Simulation summary

With M06-SX, we obtain for Hg4Te3S (P-43m) (remark: doubtful: it includes the strain energy of another functional's geometry) a mixing energy relative to HgTe and HgS in the F-43m structure of 22.58 meV per atom.